Relaxed structures from a DFT study of SiI adsorbed on Si/Ti-terminated C54-TiSi2(131) (axes a < b < c)

They can include metastable forms and reference structures, such as a clean host or a free molecule. Learned potentials proposed many of the starting structures, and made any amorphous part.

A slab (ISi49Ti24), relaxed in rev-vdW-DF2 with the first 36 atoms held:
74
Lattice="11.2998 0 0 -0.3276 9.7828 0 0 0 25" pbc="T T F"
Ti 2.534 0.134 6.02
Si -0.004 1.211 6
Si 8.731 2.317 6.04
Ti 6.192 3.394 6.02
Si 3.653 4.472 6
Si 1.088 5.578 6.04
Ti 9.849 6.655 6.02
Si 7.311 7.733 6
Si 4.746 8.839 6.04
Si 6.667 0.95 6.575
Si 4.103 2.057 6.615
Ti 1.564 3.134 6.596
Si 10.325 4.211 6.575
Si 7.76 5.317 6.615
Ti 5.221 6.395 6.596
Si 2.682 7.472 6.575
Si 0.117 8.578 6.615
Ti 8.879 9.656 6.596
Si 4.083 0.167 8.302
Si 1.518 1.274 8.342
Ti 10.279 2.351 8.322
Si 7.74 3.428 8.302
Si 5.175 4.535 8.342
Ti 2.636 5.612 8.322
Si 0.098 6.689 8.302
Si 8.832 7.796 8.342
Ti 6.294 8.873 8.322
Si 8.189 1.013 8.918
Ti 5.651 2.09 8.898
Si 3.112 3.168 8.878
Si 0.547 4.274 8.918
Ti 9.308 5.351 8.898
Si 6.769 6.428 8.878
Si 4.204 7.535 8.918
Ti 1.666 8.612 8.898
Si 10.427 9.69 8.878
Si 0.522 2.382 10.628
Si 4.177 5.631 10.611
Si 1.637 6.746 10.628
Si 7.815 8.918 10.594
Si 5.59 0.257 10.685
Ti 3.055 1.323 10.664
Si 9.254 3.533 10.699
Ti 6.705 4.59 10.684
Ti 10.364 7.848 10.672
Ti 9.73 1.05 11.205
Si 7.223 2.151 11.174
Ti 2.084 4.293 11.235
Si 10.885 5.42 11.222
Ti 5.75 7.55 11.181
Si 3.239 8.655 11.192
Si 4.603 3.256 11.286
Si 8.27 6.524 11.28
Si 0.636 9.771 11.304
Ti 7.112 0.282 12.878
Si 4.676 1.273 12.877
Ti 10.79 3.544 12.909
Ti 3.164 6.76 12.867
Si 0.757 7.772 12.899
Si 9.214 8.989 12.92
Si 1.986 2.438 12.999
Si 8.345 4.576 12.951
Si 5.633 5.721 12.962
Si 11.2 1.083 13.523
Si 8.697 2.134 13.498
Ti 6.203 3.26 13.456
Si 3.616 4.285 13.509
Ti 9.879 6.618 13.504
Si 7.221 7.582 13.49
Si 4.778 8.577 13.483
Si 1.108 5.372 13.571
Ti 2.228 9.747 13.619
Si 10.885 8.797 14.788
I 2.932 0.301 16.214

A slab (ISi49Ti24), relaxed in rev-vdW-DF2 with the first 36 atoms held:
74
Lattice="11.2998 0 0 -0.3276 9.7828 0 0 0 25" pbc="T T F"
Ti 2.534 0.134 6.02
Si -0.004 1.211 6
Si 8.731 2.317 6.04
Ti 6.192 3.394 6.02
Si 3.653 4.472 6
Si 1.088 5.578 6.04
Ti 9.849 6.655 6.02
Si 7.311 7.733 6
Si 4.746 8.839 6.04
Si 6.667 0.95 6.575
Si 4.103 2.057 6.615
Ti 1.564 3.134 6.596
Si 10.325 4.211 6.575
Si 7.76 5.317 6.615
Ti 5.221 6.395 6.596
Si 2.682 7.472 6.575
Si 0.117 8.578 6.615
Ti 8.879 9.656 6.596
Si 4.083 0.167 8.302
Si 1.518 1.274 8.342
Ti 10.279 2.351 8.322
Si 7.74 3.428 8.302
Si 5.175 4.535 8.342
Ti 2.636 5.612 8.322
Si 0.098 6.689 8.302
Si 8.832 7.796 8.342
Ti 6.294 8.873 8.322
Si 8.189 1.013 8.918
Ti 5.651 2.09 8.898
Si 3.112 3.168 8.878
Si 0.547 4.274 8.918
Ti 9.308 5.351 8.898
Si 6.769 6.428 8.878
Si 4.204 7.535 8.918
Ti 1.666 8.612 8.898
Si 10.427 9.69 8.878
Si 5.638 0.221 10.61
Si 0.5 2.393 10.613
Si 4.168 5.653 10.632
Si 7.847 8.896 10.613
Ti 3.037 1.33 10.689
Si 9.246 3.53 10.693
Ti 6.692 4.59 10.69
Si 1.609 6.795 10.697
Ti 10.359 7.853 10.682
Ti 9.718 1.047 11.205
Si 7.224 2.145 11.179
Ti 2.075 4.306 11.213
Si 10.881 5.413 11.178
Ti 5.754 7.556 11.202
Si 3.25 8.678 11.201
Si 0.939 0.002 11.289
Si 4.616 3.236 11.284
Si 8.266 6.515 11.283
Si 4.75 1.193 12.834
Ti 7.165 0.26 12.856
Ti 10.78 3.557 12.89
Si 8.32 4.537 12.924
Ti 3.142 6.845 12.914
Si 0.69 7.842 12.926
Si 1.945 2.493 12.989
Si 5.669 5.749 13.018
Si 9.319 8.991 12.979
Si 3.609 4.428 13.426
Ti 2.568 0.073 13.535
Si 11.205 1.081 13.484
Si 8.734 2.113 13.518
Ti 6.172 3.224 13.519
Si 1.067 5.411 13.51
Ti 9.865 6.526 13.457
Si 7.287 7.577 13.497
Si 4.834 8.596 13.554
Si 3.925 2.416 14.716
I 2.73 0.352 16.276
